First-principles data

crystal  space group  system  method  remark  result
Ni3Si  Pm-3m  interstitial I, another low site, I takes a site of Si and pushes that atom out, I next to 11 Ni, one Si atom moved from its own site to a site of Ni, host Ni displaced off the lattice sites, 0.20 Å from the nearest ideal Si site  r2SCAN  -  I Bader charge 0.04 e; iodine atomic volume V from Bader partitioning 16.6 Å^3
bare W(110) slab  -  I atom (in I3Ti; bonded to Ti, and to 3 W of the surface; one of 2 alike) of reacted TiI4 (split into I3Ti (on W) and I (on W)), coverage 0.88 × 10¹⁴ cm⁻²  r2SCAN on r2SCAN+rVV10 geometries  other products may be lower  ground-state QTAIM charge of I -0.48 e; Bader charge on I in the core-hole state, including the charge of the hole -0.12 e; Bader electrons gained by the adsorbate upon core-hole creation (overestimates the charge transfer) 0.75